rhombohedral AlScLu2O6 (space group R-3), R-3 chemical order, 64% hetero-pairs; PBE (remark: doubtful: it includes the strain energy of another functional's geometry); energy relative to the R-3 order with 73% unlike pairs: 34.12 meV/atom